DFT results

alpha-TeO2 (P41212, tetragonal), tellurium-site platinum
functional: DD-RSH-CAM
FWHM at 300 K of the luminescence from electron capture by a centre of charge -1: 0.72 eV

α-Ga2O3 (R-3c), interstitial Ag
functional: DD-RSH-CAM
remark: a lower state may be missing; this method missed its lab check on levels
FWHM at 300 K of the luminescence from electron capture by a centre of charge +2: 0.78 eV

GaAl7N8 (Cm), Re on Ga's site, an ordered alloy
functional: HSE06
FWHM at 300 K of the luminescence from electron capture by a centre of charge +2: 0.62 eV

ordered Hf0.5Zr0.5O2 (Cmmm, orthorhombic), zirconium-site rhenium
functional: DD-RSH-CAM
FWHM at 300 K of the luminescence from electron capture by a centre of charge +1: 0.78 eV

Al7BN8 (Cm), interstitial Mo, an ordered alloy
functional: DD-RSH-CAM
remark: a lower state may be missing; this method missed its lab check on levels
FWHM at 300 K of the luminescence from electron capture by a centre of charge +1: 0.71 eV

ordered Ga0.875Al0.125As (F-43m, cubic), aluminum-site niobium, an ordered alloy
functional: HSE06
FWHM at 300 K of the luminescence from electron capture by a centre of charge +1: 0.18 eV

rhombohedral YOF, palladium at an interstitial site
functional: HSE06
remark: a lower state may be missing; this method missed its lab check on levels
FWHM at 300 K of the luminescence from electron capture by a centre of charge +1: 0.68 eV

zinc-blende ZnS (F-43m, cubic), zinc-site barium
functional: DD-RSH-CAM
remark: a charge may not be stable
FWHM at 300 K of the luminescence from electron capture by a centre of charge +1: 0.48 eV

MgAl2O4 spinel, magnesium-site iridium
functional: DD-RSH-CAM
FWHM at 300 K of the luminescence from electron capture by a centre of charge +1: 0.87 eV

ordered ZnSe0.25S0.75 (P-43m, cubic), zinc-site vanadium, an ordered alloy
functional: DD-RSH-CAM
remark: this method missed its lab check on levels
FWHM at 300 K of the luminescence from electron capture by a centre of charge +1: 0.41 eV

rhombohedral BaTiO3 (R3m), interstitial P
functional: DD-RSH-CAM
remark: a lower state may be missing; this method missed its lab check on levels
free-to-bound emission linewidth at 300 K (hole capture in charge state +2): 0.80 eV

MgZnSe2 (P-4m2), Sb on Se's site, an ordered alloy
functional: DD-RSH-CAM
remark: this method missed its lab check on levels
free-to-bound emission linewidth at 300 K (hole capture in charge state -1): 0.39 eV